Relaxed structures from a DFT study of these cases:
- an O vacancy with added H near the interface of amorphous La2O3 on amorphous HfO2
- an O vacancy near the interface of amorphous La2O3 on amorphous HfO2

They can include metastable forms and reference structures, such as a clean host or a free molecule. Learned potentials proposed many of the starting structures, and made any amorphous part.

A periodic cell (HHf40La36O133, charge +2, net moment 1 μB), relaxed in HSE06:
210
Lattice="11 0 0 0 11 0 0 0 24.8596" pbc="T T T"
La 1.983 9.258 0.07
O 4.436 6.21 0.294
Hf 9.633 7.174 0.294
O 8.274 2.227 0.356
La 1.118 4.787 0.441
O 0.531 7.532 0.792
La 7.591 10.59 0.893
O 0.742 10.896 0.9
La 4.473 1.969 1.107
La 7.582 4.406 1.395
O 8.842 8.562 1.44
O 0.283 2.981 1.55
O 5.914 8.659 1.536
O 9.543 5.632 1.619
O 2.875 8.6 2.047
O 6.06 0.62 2.329
O 4.246 3.703 2.537
La 4.002 5.97 2.742
O 1.526 5.64 2.906
La 0.812 0.76 3.005
O 6.401 5.838 2.975
La 0.803 7.883 3.189
La 4.584 9.775 3.204
O 3.286 0.802 3.275
La 7.758 7.755 3.373
O 9.508 0.24 3.49
O 8.103 3.518 3.495
La 10.6 4.177 3.602
La 7.59 1.282 4.073
O 9.806 7.76 4.427
O 1.075 9.913 4.441
O 1.057 2.581 4.539
O 6.679 9.419 4.53
La 3.504 2.755 4.592
La 6.508 4.638 5
O 4.131 5.086 5
O 3.922 8.275 5.02
O 5.845 2.426 5.533
La 9.893 10.014 5.641
O 10.152 4.303 5.837
O 7.351 6.609 5.79
O 8.507 0.841 6.224
La 2.664 10.392 6.162
La 5.79 8.302 6.464
La 2.778 6.408 6.555
La 9.639 6.445 6.595
O 0.744 7.423 6.571
O 2.815 1.844 6.73
La 0.521 2.589 6.901
O 5.103 10.44 7.145
O 0.603 10.739 7.129
La 6.646 1.152 7.472
O 1.734 4.456 7.748
O 9.172 8.711 7.661
O 3.08 8.576 7.806
O 4.494 5.583 8.054
La 3.889 3.325 8.327
La 0.639 8.788 8.502
O 6.431 3.049 8.87
O 9.548 5.755 8.887
O 5.947 8.055 9.06
La 4.318 9.846 9.339
O 0.427 2.298 9.422
O 7.476 0.128 9.561
O 4.278 1.196 9.614
La 7.543 4.952 9.638
La 8.05 8.835 9.66
La 0.593 4.886 9.885
La 3.976 6.531 10.045
O 1.714 7.012 9.993
O 2.06 10.231 10
La 9.719 0.831 10.315
O 3.021 4.053 10.43
O 10.252 9.549 10.389
O 9.162 3.527 10.735
La 2.131 1.329 10.772
La 6.048 1.73 11.102
H 8.461 3.08 11.237
O 3.927 8.54 11.54
O 6.24 3.96 11.566
O 7.694 6.296 11.615
La 1.352 8.822 11.759
O 8.324 1.506 12.177
O 0.096 1.144 12.289
O 7.815 9.779 12.321
O 3.866 1.672 12.375
O 0.999 4.633 12.449
O 4.572 5.916 12.386
O 10.815 7.104 12.383
La 3.283 3.937 12.805
La 10.086 3.147 13.05
Hf 6.531 5.347 12.982
La 8.741 7.863 13.084
O 2.12 10.735 13.203
Hf 4.274 7.742 13.335
O 6.077 0.924 13.628
O 2.27 7.49 13.575
Hf 8.1 0.194 13.653
O 6.288 7.381 13.726
Hf 0.771 6.196 13.837
Hf 3.925 0.427 14.022
O 9.957 9.902 14.18
Hf 0.531 0.463 14.279
O 4.42 9.477 14.407
O 5.375 4.378 14.498
O 9.638 1.466 14.607
O 1.2 2.346 14.605
O 7.905 5.876 14.727
O 10.628 4.625 14.757
O 2.436 5.034 14.881
O 10.318 7.272 15.041
O 4.149 2.092 15.07
Hf 6.257 2.496 15.06
O 7.667 9.061 15.449
O 4.486 7.068 15.467
O 7.51 0.859 15.707
Hf 6.606 7.217 15.777
O 2.629 10.908 15.841
Hf 1.152 3.762 16.029
O 8.055 3.417 16.062
Hf 4.159 4.939 16.123
Hf 9.371 5.483 16.133
Hf 9.71 8.959 16.098
O 10.979 0.031 16.283
O 5.085 0.085 16.388
Hf 3.932 9.139 16.387
Hf 9.306 1.47 16.755
O 5.458 3.051 16.911
O 2.935 3.477 16.895
O 0.392 5.684 16.892
O 8.601 7.215 16.99
Hf 6.81 10.339 17.022
Hf 3.756 1.573 17.199
O 10.693 2.944 17.176
O 5.946 5.617 17.21
O 2.236 8.405 17.197
O 5.742 8.533 17.178
O 8.805 10.456 17.449
O 3.351 6.058 17.623
Hf 1.451 10.361 17.598
O 10.846 8.941 17.77
Hf 7.121 3.736 17.895
O 1.851 1.416 18.039
O 8.781 4.936 18.052
O 7.877 1.874 18.209
O 3.504 10.382 18.209
Hf 1.428 6.618 18.315
O 1.422 4.531 19.004
Hf 4.818 6.266 18.984
O 6.232 10.352 18.963
O 10.086 1.089 19.051
O 4.607 1.72 19.142
Hf 0.573 2.659 19.189
Hf 8.884 6.538 19.237
O 8.475 8.516 19.22
Hf 9.836 10.039 19.333
O 6.833 6.534 19.637
O 0.908 10.383 19.583
O 10.859 6.968 19.654
O 7.027 3.461 19.886
O 4.434 4.572 19.852
Hf 4.459 10.824 19.943
O 2.721 6.66 20.068
O 4.776 7.972 20.066
Hf 6.675 8.657 20.136
O 9.944 3.31 20.323
Hf 8.428 1.892 20.358
Hf 5.245 2.873 20.81
Hf 2.428 4.701 20.838
O 8.482 10.791 20.775
O 1.711 2.643 20.862
O 3.134 9.673 21.106
O 10.345 9.15 21.237
O 9.06 5.893 21.279
O 5.727 9.99 21.385
O 0.637 5.231 21.504
Hf 1.22 9.985 21.487
O 4.118 1.085 21.648
O 6.698 1.703 21.644
Hf 3.613 7.689 21.836
O 7.555 7.983 21.783
Hf 10.829 7.051 21.938
O 3.713 3.52 22.064
Hf 10.122 4.062 22.293
O 6.097 4.277 22.297
O 9.081 2.225 22.409
O 1.541 8.162 22.428
Hf 7.338 5.976 22.481
Hf 8.561 9.606 22.532
O 3.002 5.883 22.557
O 1.109 0.457 22.729
O 5.376 6.735 22.686
Hf 2.458 2.068 22.872
Hf 5.008 10.771 23.11
O 9.679 8.105 23.331
O 0.633 3.145 23.393
O 8.384 4.432 23.409
Hf 7.264 2.605 23.478
Hf 4.481 4.803 23.628
O 4.115 8.88 23.623
O 10.609 5.787 23.656
O 6.707 9.484 23.809
O 9.091 10.755 23.974
O 3.393 0.64 24.133
O 6.075 1.014 24.221
O 7.416 6.666 24.431
O 3.058 3.476 24.457
La 10.474 1.466 24.602
Hf 5.691 7.799 24.621
O 5.859 3.659 24.743

A periodic cell (HHf40La36O133, net moment 1 μB), relaxed in HSE06:
210
Lattice="11 0 0 0 11 0 0 0 24.8596" pbc="T T T"
La 1.96 9.267 0.065
O 4.441 6.202 0.309
Hf 9.633 7.178 0.306
O 8.264 2.234 0.355
La 1.127 4.801 0.432
O 0.522 7.543 0.828
La 7.589 10.592 0.894
O 0.725 10.915 0.878
La 4.468 1.963 1.113
La 7.571 4.404 1.402
O 8.809 8.565 1.429
O 0.282 2.997 1.533
O 9.534 5.628 1.621
O 5.898 8.641 1.552
O 2.873 8.638 2.032
O 6.074 0.613 2.329
O 4.309 3.713 2.534
La 4.042 5.973 2.769
O 1.561 5.631 2.9
La 0.834 0.767 2.988
O 6.432 5.833 2.995
O 3.31 0.846 3.175
La 0.864 7.881 3.24
La 4.588 9.782 3.203
La 7.766 7.767 3.396
O 9.535 0.243 3.466
O 8.122 3.506 3.49
La 10.608 4.185 3.595
La 7.613 1.263 4.077
O 9.832 7.785 4.406
O 1.135 9.935 4.423
O 1.087 2.597 4.498
O 6.679 9.434 4.534
La 3.545 2.748 4.583
La 6.559 4.619 5.022
O 4.184 5.061 5.005
O 3.949 8.226 4.967
O 5.87 2.401 5.484
La 9.941 10.022 5.652
O 10.139 4.314 5.822
O 7.375 6.627 5.764
O 8.56 0.857 6.217
La 2.712 10.359 6.198
O 0.779 7.443 6.507
La 5.786 8.273 6.483
La 2.793 6.366 6.573
La 9.664 6.472 6.6
O 2.87 1.813 6.701
La 0.558 2.578 6.867
O 5.119 10.404 7.142
O 0.66 10.692 7.126
La 6.668 1.125 7.48
O 9.209 8.738 7.597
O 1.77 4.42 7.678
O 3.141 8.547 7.78
O 4.454 5.559 8.058
La 3.916 3.294 8.343
La 0.684 8.746 8.513
O 6.533 3.03 8.77
O 9.67 5.946 8.901
O 5.993 8.035 9.081
O 0.494 2.216 9.254
La 4.396 9.806 9.383
O 7.501 0.071 9.495
O 4.338 1.176 9.607
La 8.139 8.855 9.642
La 7.802 4.777 9.74
La 0.595 4.817 9.908
O 1.785 6.964 9.999
O 2.146 10.146 9.978
La 4.044 6.441 10.1
La 9.653 0.982 10.236
O 10.301 9.64 10.32
O 2.937 3.886 10.434
O 9.444 3.518 10.629
La 2.098 1.278 10.684
La 5.988 1.838 11.202
O 6.008 4.14 11.28
O 3.952 8.464 11.567
La 1.357 8.771 11.744
O 7.89 5.946 11.848
O 8.235 1.404 12.121
O 0.052 1.264 12.218
O 3.758 1.565 12.348
O 7.76 9.632 12.299
O 0.95 4.641 12.448
O 10.789 7.12 12.387
O 4.419 5.823 12.472
La 9.796 3.253 12.898
La 3.161 3.808 12.874
Hf 6.385 5.186 12.96
La 8.672 7.735 13.135
O 2.013 10.666 13.223
Hf 4.226 7.678 13.377
H 7.315 3.425 13.491
Hf 8.018 0.102 13.592
O 6 0.768 13.581
O 2.22 7.482 13.601
O 6.231 7.243 13.707
Hf 0.734 6.173 13.832
Hf 3.855 0.367 14.005
Hf 0.405 0.522 14.15
O 9.855 9.905 14.17
O 4.374 9.432 14.428
O 9.564 1.509 14.512
O 1.257 2.302 14.588
O 5.403 4.503 14.686
O 10.589 4.59 14.746
O 7.893 5.862 14.84
Hf 6.192 2.493 14.926
O 2.395 5.016 14.906
O 4.116 2.06 15.02
O 10.301 7.257 15.047
O 4.441 7.069 15.519
O 7.627 8.961 15.476
O 7.474 0.794 15.646
Hf 6.545 7.125 15.79
O 2.676 10.895 15.892
Hf 1.106 3.708 15.981
O 8.088 3.371 16.057
Hf 9.683 8.941 16.079
O 10.966 0.071 16.215
Hf 4.104 4.911 16.182
Hf 9.367 5.443 16.168
O 5.089 0.056 16.43
Hf 3.926 9.112 16.422
Hf 9.256 1.469 16.628
O 5.405 3.019 16.886
O 2.876 3.432 16.897
O 0.385 5.661 16.909
Hf 6.809 10.298 17.015
O 8.659 7.193 17.063
Hf 3.744 1.543 17.18
O 10.673 2.906 17.179
O 2.208 8.392 17.2
O 5.735 8.487 17.221
O 5.917 5.594 17.281
O 8.805 10.475 17.43
Hf 1.426 10.367 17.557
O 3.338 6.059 17.679
O 10.82 8.973 17.741
Hf 7.095 3.655 17.84
O 1.831 1.389 18.067
O 8.724 4.902 18.07
O 7.913 1.837 18.193
O 3.479 10.35 18.241
Hf 1.411 6.604 18.321
O 1.409 4.536 19.035
Hf 4.83 6.264 19.014
O 6.218 10.35 18.967
O 4.584 1.711 19.147
O 10.107 1.071 19.208
Hf 0.554 2.652 19.19
Hf 8.862 6.54 19.204
O 8.454 8.525 19.226
Hf 9.831 10.033 19.33
O 0.914 10.315 19.563
O 6.834 6.54 19.702
O 10.835 6.981 19.651
O 6.993 3.419 19.849
O 4.412 4.575 19.879
Hf 4.446 10.818 19.94
O 2.698 6.67 20.11
O 4.769 7.977 20.088
Hf 6.67 8.674 20.155
O 9.92 3.342 20.321
Hf 8.426 1.886 20.353
Hf 5.231 2.863 20.804
O 8.432 10.765 20.779
O 1.695 2.647 20.871
Hf 2.412 4.703 20.854
O 3.132 9.68 21.144
O 10.327 9.162 21.246
O 9.055 5.905 21.294
O 5.714 9.999 21.399
O 0.624 5.247 21.518
Hf 1.21 9.988 21.477
O 4.103 1.089 21.657
O 6.688 1.707 21.653
Hf 3.59 7.685 21.844
O 7.545 7.996 21.811
Hf 10.804 7.06 21.937
O 3.703 3.521 22.075
Hf 10.106 4.072 22.284
O 6.089 4.278 22.286
O 9.077 2.226 22.407
O 1.522 8.17 22.432
Hf 7.326 5.981 22.468
Hf 8.555 9.614 22.535
O 2.98 5.882 22.594
O 1.092 0.465 22.715
O 5.358 6.731 22.692
Hf 2.448 2.068 22.872
Hf 4.989 10.767 23.117
O 0.629 3.159 23.39
O 8.372 4.434 23.4
O 9.687 8.126 23.35
Hf 7.252 2.608 23.473
Hf 4.478 4.803 23.63
O 4.104 8.876 23.642
O 10.597 5.8 23.668
O 6.691 9.489 23.825
O 9.076 10.776 23.973
O 3.372 0.635 24.137
O 6.059 1.017 24.222
O 7.407 6.664 24.424
O 3.055 3.474 24.468
La 10.461 1.486 24.596
Hf 5.685 7.798 24.628
O 5.86 3.663 24.734

A periodic cell (HHf40La36O133, charge -1), relaxed in HSE06:
210
Lattice="11 0 0 0 11 0 0 0 24.8596" pbc="T T T"
La 1.938 9.257 0.063
O 4.44 6.19 0.333
Hf 9.627 7.157 0.331
O 8.262 2.235 0.384
La 1.175 4.799 0.437
O 0.52 7.516 0.861
La 7.596 10.559 0.895
O 0.71 10.918 0.856
La 4.451 1.949 1.101
O 8.799 8.546 1.446
O 0.306 3.02 1.527
La 7.545 4.383 1.496
O 5.893 8.587 1.584
O 9.492 5.63 1.671
O 2.857 8.673 2.024
O 6.054 0.575 2.287
O 4.197 3.728 2.486
La 4.105 5.967 2.854
La 0.845 0.763 2.97
O 1.573 5.658 3.011
O 3.311 0.836 3.13
O 6.442 5.765 3.102
La 4.585 9.769 3.201
La 0.888 7.889 3.27
O 9.571 0.206 3.447
La 7.758 7.717 3.428
O 8.16 3.485 3.561
La 10.617 4.199 3.608
La 7.618 1.237 4.015
O 9.834 7.815 4.422
O 1.183 9.961 4.438
O 1.077 2.579 4.492
La 3.56 2.737 4.548
O 6.649 9.397 4.523
O 3.959 8.102 4.914
O 4.259 4.962 5.084
O 5.843 2.271 5.303
La 6.615 4.523 5.284
La 9.968 10.056 5.642
O 10.175 4.371 5.838
O 7.389 6.65 5.818
O 8.518 0.851 6.158
La 2.728 10.437 6.207
La 2.786 6.413 6.518
O 0.787 7.517 6.492
La 5.773 8.269 6.493
La 9.682 6.533 6.604
O 2.906 1.878 6.729
La 0.584 2.632 6.853
O 5.141 10.436 7.124
O 0.689 10.769 7.126
La 6.656 1.212 7.423
O 9.254 8.791 7.583
O 1.79 4.479 7.666
O 3.162 8.629 7.751
O 6.614 3.502 7.96
O 4.408 5.731 8.024
La 3.965 3.429 8.294
La 0.725 8.791 8.507
O 9.668 6.066 8.934
O 6.021 8.097 9.101
O 0.461 2.279 9.194
O 7.563 0.148 9.394
La 4.453 9.88 9.372
O 4.465 1.31 9.539
La 7.797 4.816 9.594
La 8.186 8.936 9.612
La 0.593 4.864 9.891
O 1.773 7.001 9.981
O 2.207 10.192 9.96
La 4.031 6.496 10.103
La 9.655 1.043 10.209
O 10.347 9.688 10.3
O 2.865 3.835 10.403
La 2.103 1.365 10.536
O 9.355 3.476 10.495
O 5.955 4.219 10.952
La 5.884 1.887 11.389
O 3.964 8.47 11.564
La 1.335 8.83 11.745
O 8.013 5.604 12.035
O 8.203 1.389 12.094
O 0.072 1.346 12.161
O 3.653 1.454 12.329
O 7.731 9.577 12.289
O 0.85 4.68 12.392
O 4.3 5.766 12.445
O 10.751 7.182 12.373
La 9.623 3.39 12.822
Hf 6.234 5.02 12.838
La 3.05 3.719 12.9
La 8.604 7.635 13.154
O 1.936 10.604 13.313
H 7.294 3.386 13.45
Hf 4.197 7.64 13.361
Hf 7.996 0.083 13.559
O 5.955 0.762 13.564
O 2.193 7.483 13.562
O 6.189 7.139 13.653
Hf 0.704 6.192 13.791
Hf 3.789 0.337 14.027
Hf 0.333 0.593 14.08
O 9.784 9.948 14.155
O 4.349 9.408 14.425
O 9.527 1.587 14.455
O 1.298 2.299 14.568
O 10.578 4.601 14.735
O 5.505 4.612 14.781
Hf 6.134 2.544 14.859
O 2.386 5 14.882
O 4.087 2.072 14.998
O 7.948 5.948 14.979
O 10.332 7.289 15.03
O 4.369 7.053 15.496
O 7.626 8.866 15.519
O 7.464 0.743 15.602
Hf 6.448 7.05 15.745
O 2.696 10.909 15.923
O 8.055 3.328 16.043
Hf 1.088 3.701 15.956
Hf 9.697 8.96 16.075
O 10.955 0.109 16.176
Hf 4.08 4.903 16.186
Hf 9.432 5.496 16.215
O 5.09 0.046 16.438
Hf 3.906 9.107 16.429
Hf 9.214 1.487 16.571
O 5.372 3.029 16.878
O 2.847 3.429 16.898
O 0.452 5.657 16.901
Hf 6.806 10.254 16.988
Hf 3.749 1.548 17.182
O 10.66 2.911 17.173
O 8.901 7.236 17.178
O 2.192 8.398 17.215
O 5.702 8.448 17.199
O 5.903 5.604 17.307
O 8.79 10.491 17.428
Hf 1.416 10.405 17.551
O 3.347 6.06 17.692
O 10.826 9.05 17.745
Hf 7.088 3.651 17.812
O 1.829 1.403 18.081
O 8.699 4.916 18.067
O 7.936 1.851 18.195
Hf 1.43 6.613 18.336
O 3.47 10.349 18.256
Hf 4.843 6.271 19.028
O 6.213 10.321 18.952
O 4.591 1.709 19.149
O 1.408 4.551 19.056
Hf 0.546 2.669 19.19
Hf 8.885 6.561 19.206
O 10.12 1.087 19.267
O 8.464 8.544 19.269
Hf 9.834 10.056 19.338
O 0.925 10.326 19.573
O 6.846 6.559 19.712
O 10.857 7.001 19.668
O 6.982 3.423 19.834
O 4.415 4.584 19.893
Hf 4.453 10.817 19.938
O 2.708 6.676 20.125
O 4.776 7.982 20.11
Hf 6.678 8.68 20.176
O 9.914 3.374 20.328
Hf 8.429 1.907 20.358
Hf 5.239 2.867 20.806
O 8.427 10.779 20.795
O 1.694 2.658 20.874
Hf 2.417 4.709 20.867
O 3.146 9.687 21.166
O 9.071 5.923 21.324
O 10.33 9.175 21.264
O 5.727 10.016 21.407
O 0.633 5.261 21.538
Hf 1.218 9.996 21.478
O 4.11 1.094 21.658
O 6.702 1.731 21.661
O 7.546 8.004 21.842
Hf 3.593 7.685 21.858
Hf 10.808 7.069 21.958
O 3.711 3.526 22.078
Hf 10.112 4.085 22.296
O 6.096 4.282 22.303
O 9.09 2.238 22.423
O 1.528 8.176 22.44
Hf 7.334 5.986 22.485
Hf 8.569 9.62 22.538
O 2.982 5.883 22.617
O 1.089 0.476 22.71
O 5.359 6.728 22.707
Hf 2.451 2.07 22.866
Hf 4.986 10.762 23.123
O 0.641 3.17 23.398
O 8.381 4.441 23.409
O 9.701 8.134 23.38
Hf 7.258 2.618 23.494
Hf 4.489 4.802 23.643
O 10.612 5.799 23.697
O 4.098 8.868 23.657
O 6.676 9.485 23.848
O 9.066 10.79 23.976
O 3.365 0.63 24.135
O 6.057 1.023 24.211
O 7.406 6.665 24.437
O 3.063 3.462 24.459
La 10.456 1.504 24.596
Hf 5.675 7.784 24.644
O 5.868 3.666 24.758

A periodic cell (Hf40La36O134), relaxed in r2SCAN:
210
Lattice="11 0 0 0 11 0 0 0 24.8596" pbc="T T T"
La 2.053 9.219 0.055
La 1.289 4.726 0.333
O 4.5 6.191 0.305
Hf 9.728 7.133 0.317
O 8.345 2.164 0.381
O 0.681 7.352 0.77
O 0.795 10.858 0.919
La 7.694 10.585 0.959
La 4.46 2.031 1.1
O 0.331 3.089 1.54
La 7.71 4.329 1.47
O 9.055 8.569 1.492
O 6.026 8.578 1.6
O 9.534 5.746 1.818
O 2.96 8.623 2.044
O 6.039 0.672 2.28
O 3.694 3.792 2.422
La 4.092 6.052 2.815
La 0.79 0.79 3.022
O 6.412 5.679 2.976
La 0.715 7.965 3.146
La 4.63 9.826 3.208
La 7.79 7.624 3.344
O 9.527 0.243 3.447
O 3.239 0.77 3.554
O 8.216 3.485 3.581
O 1.617 5.939 3.676
La 10.639 4.327 3.76
La 7.543 1.265 4.101
O 7.048 9.643 4.445
O 9.811 7.729 4.509
O 1.055 9.888 4.473
O 0.89 2.561 4.592
La 3.372 2.928 4.631
O 4.272 8.255 4.898
O 4.282 5.061 5.05
O 5.738 2.323 5.336
La 6.581 4.547 5.289
La 9.759 9.996 5.559
O 7.331 6.693 5.659
O 10.015 4.335 5.998
La 2.656 10.788 6.102
O 8.667 1.1 6.327
La 2.845 6.842 6.253
La 6.171 8.631 6.443
La 9.521 6.517 6.739
O 2.568 2.204 6.911
La 10.969 2.306 6.908
O 0.672 7.271 6.873
O 5.099 10.73 7.014
O 0.454 10.894 7.03
O 8.642 8.761 7.423
O 2.884 9.022 7.538
La 6.663 1.347 7.584
O 6.425 3.732 7.871
O 3.762 5.752 8.01
La 3.989 3.473 8.349
La 0.656 8.955 8.482
O 5.704 8.305 8.786
O 9.521 6.075 9.144
O 0.019 2.273 9.251
La 4.294 10.133 9.267
O 4.651 1.459 9.425
O 7.234 10.998 9.631
La 7.667 4.718 9.71
La 7.849 8.578 9.781
O 1.817 7.251 10.018
O 2.02 10.422 9.962
La 4.361 6.697 10.063
La 9.466 0.701 10.348
O 2.618 3.895 10.265
La 0.583 5.409 10.308
O 10.15 9.391 10.321
La 1.839 1.608 10.58
O 8.271 2.731 10.593
O 6.681 6.556 10.835
O 5.614 3.977 11.203
La 6.165 1.672 11.385
O 3.983 8.633 11.567
La 1.388 8.837 11.743
O 0.018 1.289 12.176
O 3.714 1.492 12.24
O 10.934 6.929 12.234
O 7.597 9.211 12.24
O 8.332 5.151 12.254
O 4.302 5.924 12.367
O 8.4 0.912 12.537
O 1.029 4.575 12.479
La 3.259 3.818 12.742
Hf 6.31 5.115 12.749
La 9.34 3.161 12.963
La 8.74 7.339 13.002
Hf 4.275 7.727 13.348
O 6.975 3.125 13.388
O 1.909 10.49 13.356
O 2.276 7.475 13.608
O 5.914 0.575 13.661
O 6.276 7.108 13.67
Hf 7.742 10.515 13.687
Hf 0.846 6.111 13.867
Hf 3.662 0.43 13.981
Hf 0.288 0.464 14.029
O 9.792 9.922 14.12
O 1.778 1.941 14.378
O 4.377 9.505 14.424
O 5.201 4.524 14.469
O 10.627 4.567 14.717
O 10.236 1.988 14.914
O 2.345 4.871 14.854
O 10.377 7.273 14.926
O 4.26 2.046 15.016
Hf 6.308 2.223 15.034
O 7.978 5.847 14.968
O 7.675 8.944 15.411
O 4.48 7.135 15.497
O 7.752 0.707 15.574
Hf 1.056 3.312 15.615
Hf 6.568 7.067 15.75
O 2.86 10.906 16.009
O 8.079 3.229 16.1
Hf 4.071 4.772 16.111
Hf 9.805 8.915 16.056
O 0.088 10.855 16.149
Hf 9.51 5.447 16.214
Hf 4.039 9.107 16.405
O 5.339 0.213 16.527
Hf 9.391 1.467 16.788
O 2.779 3.304 16.782
O 5.404 3.065 16.895
O 0.4 5.835 16.922
O 8.83 7.23 17.097
Hf 6.929 10.265 17.095
Hf 3.805 1.528 17.195
O 10.804 2.986 17.219
O 5.963 5.569 17.214
O 2.337 8.372 17.189
O 5.845 8.479 17.227
O 8.919 10.397 17.443
O 3.381 5.982 17.626
Hf 1.527 10.307 17.569
Hf 7.115 3.68 17.843
O 10.94 8.89 17.775
O 1.909 1.316 18.111
O 8.779 4.878 18.062
O 7.871 1.776 18.211
Hf 1.482 6.627 18.298
O 3.613 10.294 18.286
Hf 4.883 6.258 18.945
O 10.166 1.07 18.964
O 1.503 4.557 19.047
O 6.351 10.312 19.036
Hf 0.695 2.68 19.125
O 4.669 1.695 19.175
Hf 8.961 6.537 19.183
O 8.548 8.519 19.28
Hf 9.932 10.015 19.322
O 6.917 6.522 19.645
O 0.99 10.318 19.59
O 10.917 6.956 19.713
O 4.535 4.569 19.844
O 7.099 3.436 19.86
Hf 4.56 10.79 19.963
O 2.81 6.659 20.115
O 4.85 7.956 20.077
Hf 6.753 8.604 20.187
Hf 8.507 1.876 20.324
O 10.044 3.26 20.321
Hf 5.332 2.85 20.79
Hf 2.51 4.698 20.845
O 8.618 10.814 20.803
O 1.819 2.628 20.855
O 3.234 9.66 21.179
O 9.131 5.835 21.307
O 10.413 9.127 21.265
O 5.83 9.952 21.448
O 0.726 5.215 21.547
Hf 1.298 9.95 21.489
O 6.788 1.69 21.636
O 4.202 1.062 21.692
Hf 3.688 7.655 21.84
O 7.657 7.954 21.845
Hf 10.886 7.031 21.934
O 3.822 3.521 22.045
Hf 10.182 4.042 22.286
O 6.211 4.242 22.333
O 9.154 2.208 22.433
O 1.613 8.121 22.432
Hf 7.445 5.946 22.522
Hf 8.654 9.6 22.544
O 3.07 5.862 22.619
O 1.177 0.436 22.722
O 5.47 6.697 22.702
Hf 2.558 2.03 22.818
Hf 5.077 10.729 23.154
O 0.724 3.134 23.38
O 9.791 8.116 23.381
Hf 7.335 2.575 23.485
O 8.469 4.396 23.475
Hf 4.59 4.797 23.618
O 10.65 5.741 23.682
O 4.198 8.838 23.673
O 6.786 9.464 23.878
O 9.163 10.741 24.004
O 3.445 0.599 24.177
O 6.135 1.013 24.22
O 3.151 3.414 24.386
O 7.527 6.658 24.474
La 10.554 1.461 24.596
Hf 5.775 7.769 24.658
O 5.917 3.647 24.809
